First-principles data

Q: What does LAK on r2SCAN geometries give for an O atom (bonded to 1 In, 2 Ga and 1 Zn at 1.88 to 2.19 Å) in amorphous In-Ga-Zn oxide (In:Ga:Zn = 5:1:3) (defect-free, quenched sample 6) (remark: such values missed their lab check; a learned potential made the glass)?
A: The quadrupole coupling C_Q of ¹⁷O is 2.58 MHz.

Task: estimate the ωB97M-V//ωB97X-D3(BJ) result for the gas-phase oxidative addition Ir(hfac)(CO)2 + NH3 → IrH(hfac)(NH2)(CO)2 (hfac: hexafluoroacetylacetonate).
Answer: Eckart tunneling factor at the highest transition state (100 °C) 3.1, Eckart tunneling factor at the highest transition state (200 °C) 1.9, Eckart tunneling factor at the highest transition state (300 °C) 1.5 and Eckart tunneling factor at the highest transition state (400 °C) 1.4

Q: What does RPBE//r2SCAN+rVV10 give for the ligand transfer F* + SiCl(CH3)3 → Cl* + SiF(CH3)3, which hands Cl to a top Ga atom (originally bonded to 5 F) on fivefold site of GaF$_{3}$(01$\bar{1}$2) (A = 2.01 nm² per surface cell) (remark: r2SCAN+rVV10 missed its lab check on barriers; a lower path may exist)?
A: The activation barrier (from the adsorbed state) is 0.66 eV, the transition-state energy (relative to the separated reactants) is 0.66 eV and the reverse barrier (from the adsorbed products) is 0.69 eV.

Task: estimate the PBEsol ΔSCF on r2SCAN+rVV10 geometries result for a surface N atom (bonded to H and Si, and to Zr of the adsorbate; accepting an H bond from N, donating an H bond to N; 0.1 Å above the adsorbate-free surface's top heavy atom) beside the adsorbed product of the step N-H* + Zr(NEtMe)4 → N-Zr(NEtMe)3* + HNEtMe on β-Si3N4(0001) with 6.0 NH2 and 6.0 NH per nm² (coverage 0.67 per nm²) (remark: its lab check passed, but had no case like this; the product may have lower forms).
Answer: core-level N 1s binding energy (from the vacuum level of the adsorbate-free surface, calibrated to one measured line) 400.32 eV and core-level N 1s binding-energy shift (relative to the substrate's own line) -0.24 eV

Task: estimate the DD-r2SCAN result for the B–C complex (B$_{\mathrm{C}}$–C$_{\mathrm{i}}$) in cubic carbon (Fd$\bar{3}$m) (ground-state configuration in each charge state).
Answer: relaxation volume (charge 0) 11.4 Å³, slope of the formation energy with tensile biaxial strain in the (001) plane (charge 0, minimum over orientations) -724 meV/%, slope of the formation energy with tensile biaxial strain in the (001) plane (charge 0, maximum over orientations) -346 meV/%, slope of the formation energy with tensile strain under uniaxial stress along [110] (charge 0, minimum over orientations) -505 meV/% and slope of the formation energy with tensile strain under uniaxial stress along [110] (charge 0, maximum over orientations) -150 meV/%

Task: estimate the r2SCAN meta-GGA result for the W-O pair (W on Mo's site and interstitial O) in cubic molybdenum (Im$\bar{3}$m) (108-site supercell, pair separation 3.79 Å, 1 common host neighbor, O coordinated by 4 Mo) (remark: not checked against measurements).
Answer: binding energy (positive if they attract) -0.018 eV

Q: What does LAK on r2SCAN geometries give for a Zn atom (bonded to 4 O; 1.69 Å from the defect) at an O vacancy (charge +2; the missing O was bonded to 2 Ga and 1 Zn; nearest metals Zn at 1.7 Å, Ga at 2.2 Å, Ga at 2.6 Å, Ga at 3.1 Å and Zn at 3.1 Å) in gallium zinc oxide (amorphous, 2 Ga per 1 Zn) (remark: such values missed their lab check; a learned potential made the glass; includes a lasting rearrangement of the glass)?
A: The quadrupole coupling C_Q of ⁶⁷Zn is -14.4 MHz.

Task: estimate the r2SCAN meta-GGA result for an O atom (bonded to 3 Ga; 2.07 Å from the defect) at an O vacancy (charge 0; the missing O was bonded to 3 Ga; nearest metals Ga at 2.1 Å, Ga at 2.1 Å, Ga at 2.3 Å, Ga at 3.0 Å and Ga at 3.2 Å) in Ga$_{2}$O$_{3}$ (amorphous) (remark: not checked against measurements; a learned potential made the glass; with the core hole its sign may differ).
Answer: initial-state O 1s binding-energy shift (relative to its element's mean in the defect-free film) -0.21 eV and initial-state O 1s binding-energy shift (relative to the same atom without the defect) -0.36 eV

Q: What does HSE06 hybrid DFT give for (Ni_WV_Se) pair in suspended monolayer 2H-WSe$_{2}$ (remark: such sites, shapes and spins missed their lab check)?
A: The net spin moment (charge -1) is 1 μB, the distance from the Ni atom to its nearest neighbour, Se (charge -1) is 2.30 Å, the Bader charge of the Ni atom (charge -1) is 0.36 e, the distance from the Ni atom to its nearest neighbour, Se (charge -2) is 2.42 Å and the Bader charge of the Ni atom (charge -2) is 0.51 e.

Q: What does PBEsol on HSE06 geometries give for a substitutional Re impurity at the Sn site in rutile SnO2 (#136) (charge +2, spin 1/2, about D2h symmetry, nucleus: Sn with 6 O at 2.04 to 2.17 Å, 3.76 Å from the atom with the most spin, mean of 4 alike)?
A: The net spin on the atom (in its Voronoi cell) is 0.004 electrons.

Task: estimate the HISS result for substitutional N on the C site with added H near the SiO$_{2}$/4H-SiC{0001} interface (3.9 Å deep in 4H-SiC, interface 1, Si-face (0001) 4H-SiC/SiO$_{2}$) (remark: one site in one model; not checked against measurements).
Answer: binding energy (positive if bound) relative to a free H atom (charge +1 before and after) -0.47 eV

Q: What does PBEsol on rescaled r2SCAN geometries give for interstitial O (O$_{\mathrm{i}}$) in hexagonal vanadium disilicide (P6$_{2}$22) (minimum-energy position, for H$_{2}$O decomposing to dissolved O and free H$_{2}$) (remark: not checked against measurements)?
A: The solution energy (without zero-point energy) is 2.75 eV and the solution energy (with zero-point energy from r2SCAN) is 2.56 eV.